DFT results

According to DD-PBE0 on HSE06 geometries, a Ru interstitial (Ru_i) in diamond cubic Si (charge 0, spin 1, about Td symmetry, nucleus: Si with 4 Si at 2.33 to 2.39 Å and 1 Ru at 2.44 Å, 2.44 Å from the atom with the most spin, mean of 4 alike) (remark: the isotropic part lacks core polarization) has an isotropic ²⁹Si hyperfine coupling a of -6.09 MHz and an axial ²⁹Si hyperfine coupling b (A∥ = a + 2b) of 4.18 MHz.